Task: estimate the r2SCAN+rVV10 result for C13H13N3O2 (space group No. 4).
Answer: average volume per atom 9.6 Å³ per atom

Q: What does r²SCAN give for Al4 Ga1 Ti1 (space group No. 36)?
A: The density of states at the Fermi level is 0.48 per eV per atom.

Q: What does r²SCAN give for Al1 Pt1 Sc2 (space group No. 123)?
A: The single-crystal elastic constant C11 is 156 GPa, the single-crystal elastic constant C12 is 106 GPa, the single-crystal elastic constant C13 is 80.4 GPa, the single-crystal elastic constant C33 is 140 GPa, the single-crystal elastic constant C44 is 69.4 GPa and the single-crystal elastic constant C66 is 79.8 GPa.

Task: estimate the r²SCAN result for Ga1 In2 Zn1 (space group No. 160).
Answer: avg. Bader vol. (Zn) 17.6 Å^3, avg. Bader vol. (In) 26.2 Å^3 and avg. Bader vol. (Ga) 20.3 Å^3

Task: estimate the r²SCAN result for Cr5 Cs1 S8 (space group No. 12).
Answer: VB1–VB2 splitting in the spin channel of the VBM 0.08 eV

Task: estimate the r²SCAN result for Mg3RhIn2 (space group Cmmm).
Answer: average volume per atom 19.6 Å³ per atom

Task: estimate the r2SCAN+U shifted to the HSE06 gap result for C2 Li3 Mn2 Na3 O14 P2 (space group No. 1).
Answer: principal refractive index at 589 nm approximately along b* 1.56, index of refraction at 589 nm along a principal axis tilted 21° from a 1.62 and index of refraction at 589 nm for light polarized 18° from the c-axis 1.64

Q: What does r²SCAN give for Cr2 Fe1 Te4 (space group No. 12)?
A: The logarithmic volume derivative of the magnetic moment is 0.58 and the inverse volume compressibility is 44.0 GPa.

Task: estimate the r²SCAN result for Ru1 Sb1 Ti1 (space group No. 62).
Answer: electric field gradient (EFG) Vzz at titanium nuclei 1.66 ×10²¹ V/m², EFG asymmetry (Ti) 0.98, magnitude of the Ti quadrupole coupling constant 9.90 MHz, maximum titanium nuclear quadrupole resonance (NQR) frequency 1.90 MHz, electric field gradient (EFG) Vzz at ruthenium nuclei -4.06 ×10²¹ V/m² and EFG asymmetry (Ru) 0.81

Q: What does r²SCAN give for Ba1 P1 Rh1 (space group No. 64)?
A: The worst-axis ρ0λ is 41.0 ×10⁻¹⁶ Ω m².

Task: estimate the r²SCAN result for TlAg6O8(NO3) (space group Fmm2).
Answer: Bader partial charge averaged over Tl sites 1.60 e, Bader partial charge averaged over Ag sites 1.08 e, Bader partial charge averaged over N sites 0.87 e and Bader partial charge averaged over O sites -0.81 e

Task: estimate the r²SCAN result for Bi2 O9 Pb1 Ta2 (space group No. 63).
Answer: electric field gradient (EFG) Vzz at lead nuclei 10.8 ×10²¹ V/m², EFG asymmetry (Pb) 0.99, electric field gradient (EFG) Vzz at bismuth nuclei -43.4 ×10²¹ V/m², EFG asymmetry (Bi) 0.18, magnitude of the Bi quadrupole coupling constant 442 MHz and maximum bismuth nuclear quadrupole resonance (NQR) frequency 73.5 MHz